PET-MAD-S 1.6 (machine-learned potential) run on Ca2NF (space group Fd-3m) finished: Hill shear modulus = 51.85 GPa, polycrystalline Young's modulus (Hill) = 125.8 GPa, elastic stiffness coefficient c11 = 130.4 GPa, elastic stiffness coefficient c12 = 44.65 GPa, elastic stiffness coefficient c44 = 58.88 GPa, Γ-point frequency of the computational cell's topmost phonon branch = 536.6 1/cm